DFT results

DFT (PBEsol) gives the neutral barium vacancy (V$_\text{Ba}$) in BaSn$_{3}$ in P6$_{3}$/mmc, no. 194 (24-atom simulation cell) a density of electronic states g(E) within roughly 0.4 eV on either side of the Fermi level of 0.492 states/eV per atom.

PBE+D3(BJ) gives Pb substituting for Mg in Mg2InSn in Cmmm (12.5% Pb) (remark: doubtful: the k-mesh, or the interpolation on it, may be too coarse) a density of electronic states g(E) within roughly 0.4 eV on either side of the Fermi level of 0.415 states/eV per atom.

DFT (PBEsol) gives an arsenic substitutional on phosphorus (As$_\text{P}$) (site 7 of 8) in YTh$_{3}$P$_{8}$ in Pm, no. 6 (1 out of 16) a density of electronic states g(E) within roughly 0.4 eV on either side of the Fermi level of 0.388 states/eV per atom.

PBE+D3(BJ) gives Mo$_{3}$VS$_{8}$ in Pmm2, no. 25 a density of electronic states g(E) within roughly 0.4 eV on either side of the Fermi level of 0.242 states/eV per atom.

DFT (PBEsol) gives a germanium substitutional on silicon (Ge$_\text{Si}$) (11-fold site) in Ti$_{2}$Pd$_{3}$Si$_{2}$ in R3m, no. 160 (with 12.5% germanium) a density of electronic states g(E) within roughly 0.4 eV on either side of the Fermi level of 0.476 states/eV per atom.

DFT (PBE) gives rock-salt SiC in Fm-3m (remark: doubtful) a density of electronic states g(E) within roughly 0.4 eV on either side of the Fermi level of 0.129 states/eV per atom.

RPBE predicts that Se substituting for P (next to 6 Os and 3 Zr) in ZrOsP in P31m (1 in 9) (remark: doubtful: the average over energy may be far from the value at the Fermi level itself, and can even change the other way) has a density of electronic states g(E) within roughly 0.4 eV on either side of the Fermi level of 0.456 states/eV per atom.

MS2 gives a silicon substitutional on germanium (Si$_\text{Ge}$) (next to 1 Al, 4 In and 4 Mn) in InMn$_{2}$AlGe$_{2}$ in P4mm, no. 99 (with 25% silicon) a density of electronic states g(E) within roughly 0.4 eV on either side of the Fermi level of 0.287 states/eV per atom, a spin polarization near E$_{F}$ of -8.78 %, a net magnetic moment of the simulation cell (spin only) of 7.519 μ_B and a highest spin moment of any atom of 1.904 μ_B.

WC gives a neutral hydrogen interstitial (H$_\text{i}$) in KCu$_{4}$S$_{3}$ in P4/mmm, no. 123 (32-atom simulation cell) a density of electronic states g(E) within roughly 0.4 eV on either side of the Fermi level of 0.389 states/eV per atom.

DFT (PBE) predicts that IrPt$_{3}$Ge$_{2}$Si$_{2}$ in Pm, no. 6 has a density of electronic states g(E) within roughly 0.4 eV on either side of the Fermi level of 0.266 states/eV per atom.

AM05 gives TaTiZnSi in Fmmm, no. 69 a density of electronic states g(E) within roughly 0.4 eV on either side of the Fermi level of 0.548 states/eV per atom.

SCAN predicts that WRe3B8 in Cm has a density of electronic states g(E) within roughly 0.4 eV on either side of the Fermi level of 0.240 states/eV per atom.